Simulation summary

At the PBEsol+SOC level, a two-dimensional (2D) nanosheet of W₃Te₂S₄ (remark: doubtful: it includes the strain energy of another functional's geometry) shows an enthalpy of mixing from the two-dimensional end members WTe₂ and WS₂ of the same structure type of 6.468 meV/atom.